Calculated properties

Q: What does r2SCAN give for full-Heusler CrCo₂Al?
A: The density of states within about 0.2 eV of the Fermi level is 0.621 states/eV per atom, the mean Fermi velocity is 2.088 10⁵ m/s, the spin polarisation near the Fermi level is 92.06 % and the largest spin moment on one atom is 1.577 μB.

Task: estimate the SCAN result for Ti₂Rh (I4/mmm).
Answer: density of states within about 0.2 eV of the Fermi level 0.420 states/eV per atom and mean Fermi velocity 4.362 10⁵ m/s

Task: estimate the LDA result for YScSn2 (Amm2).
Answer: density of states within about 0.2 eV of the Fermi level 0.576 states/eV per atom and mean Fermi velocity 4.286 10⁵ m/s

Q: What does optB86b-vdW give for LaZrNi₂ (Amm2)?
A: The density of states within about 0.2 eV of the Fermi level is 0.881 states/eV per atom and the mean Fermi velocity is 3.065 10⁵ m/s.

Task: estimate the LDA (VWN) result for MoRu₂Si (P4/mmm).
Answer: density of states within about 0.2 eV of the Fermi level 0.614 states/eV per atom and mean Fermi velocity 5.084 10⁵ m/s

Task: estimate the PBEsol result for CaNiAg₄ (P-6m2).
Answer: density of states within about 0.2 eV of the Fermi level 0.387 states/eV per atom, shear modulus (Hill average) 36.01 GPa, Young's modulus (Hill average) 95.74 GPa, elastic constant C11 134.7 GPa, elastic constant C12 65.97 GPa and elastic constant C13 68.31 GPa

Task: estimate the PBEsol result for A15 Mo3Sn (Pm-3n) (+1.6% biaxial strain in the (110) plane, other dimensions held).
Answer: density of states within about 0.2 eV of the Fermi level 0.617 states/eV per atom, energy relative to the unstrained cell 13.42 meV/atom and mean in-plane stress, positive in tension 7.953 GPa

Q: What does r2SCAN give for HfTa₂VC₃ (R3m)?
A: The density of states within about 0.2 eV of the Fermi level is 0.625 states/eV per atom.

Task: estimate the LDA result for Ta2Cu (P21/m).
Answer: density of states within about 0.2 eV of the Fermi level 0.863 states/eV per atom

Q: What does LDA give for Y2Ir2Cu (Immm)?
A: The density of states within about 0.2 eV of the Fermi level is 0.593 states/eV per atom.

Q: What does HISS give for ZrPt (Pmma)?
A: The density of states within about 0.2 eV of the Fermi level is 0.552 states/eV per atom and the mean Fermi velocity is 5.183 10⁵ m/s.

Q: What does r2SCAN give for Ag₂ZnIn (R3m)?
A: The density of states within about 0.2 eV of the Fermi level is 0.312 states/eV per atom, the mean Fermi velocity is 11.34 10⁵ m/s, the Drude plasma energy (mean over directions) is 7.646 eV, the Drude plasma energy (in the basal plane) is 7.936 eV, the Drude plasma energy (along c) is 7.031 eV and the resistivity times mean free path, ρλ (mean over directions) is 10.49 10⁻¹⁶ Ω m².